Task: estimate the PET-OMAD-S+D3(BJ) (machine-learned potential) result for GaIn₃TeSe₃ in Cm, No. 8.
Answer: configurational energy relative to the ordered Pm structure containing 39% unlike pairs -0.079 meV atom⁻¹